Simulation summary

| compound | space group | method | remark | net magnetic moment μ [μB per atom] |
|---|---|---|---|---|
| La5Cu4GaAl15 | I4mm | r2SCAN meta-GGA | - | 0.00 |
| MgNb2O6 | P3 | r2SCAN meta-GGA | - | 0.00 |
| Sr3ScInSb4 | C2 | r2SCAN meta-GGA | - | 0.00 |
| Pr2CoNiC2 | I41/amd | r2SCAN meta-GGA | 4f moments left out | 0.15 |
| SrInO2(NO2) | P1 | r2SCAN meta-GGA | - | 0.00 |
| Cu3Ge | Fm-3m | r2SCAN meta-GGA | - | 0.00 |
| Ta2O5(CO2) | I4/mcm | r2SCAN+rVV10 | - | 0.00 |
| Ba2TaO5 | P2_1 | r2SCAN meta-GGA | the magnetic order is undecided | 0.03 |
| Ti5Sn2Si | I4/mcm | r2SCAN meta-GGA | - | 0.00 |
| Co2In2Si3 | P4/nmm | r2SCAN meta-GGA | the magnetic order is undecided | 0.13 |
| Co6Pt2C | Fm-3m | r2SCAN meta-GGA | - | 1.14 |
| Ca3CrO4 | Pmmm | HSE06 hybrid DFT | - | 0.00 |
| Sr3SnO4 | Pa-3 | r2SCAN meta-GGA | - | 0.00 |
| tetragonal scheelite BiVO4 | - | r2SCAN+U+rVV10 | - | 0.00 |
| In5BiSe | P3m1 | r2SCAN+rVV10 | - | 0.00 |
| Sr5C2Te | P2/c | r2SCAN meta-GGA | the magnetic order is undecided | 0.03 |
| In3O5 | P3 | r2SCAN meta-GGA | the magnetic order is undecided | 0.04 |
| MgSO4 | Cmcm | r2SCAN+rVV10 | - | 0.00 |
| VPdGe | Pnma | DFT (PBEsol) | - | 0.00 |
| Pa2GeS | P4/mmm | r2SCAN meta-GGA | - | 0.00 |
| Y2CuHfO6 | Pbcn | r2SCAN meta-GGA | - | 0.00 |
| Mg4(BH4)(BO3)2F | C2/c | r2SCAN+rVV10 | - | 0.00 |
| Sc3NbN4 | P3m1 | r2SCAN meta-GGA | - | 0.00 |
| Mo3PN4 | Pnma | r2SCAN+rVV10 | - | 0.00 |
| Ca3LaMnBi5 | P4/nmm | r2SCAN meta-GGA | - | 0.00 |
| LiV6O15 | Cm | r2SCAN meta-GGA | the magnetic order is undecided | 0.05 |
| NaAuHfO3 | Pmma | r2SCAN meta-GGA | - | 0.00 |
| ZrGa2Si | I4/mmm | r2SCAN meta-GGA | - | 0.00 |
| LaY2Fe4Rh2GeSi5 | Cmcm | r2SCAN meta-GGA | - | 0.70 |
| Mn4NbN4 | P-42m | r2SCAN meta-GGA | the magnetic order is undecided | 0.00 |
| Mg3Ru2In5 | P21 | r2SCAN meta-GGA | - | 0.00 |
| Cr2V3N3 | I4/mmm | r2SCAN meta-GGA | the magnetic order is undecided | 0.00 |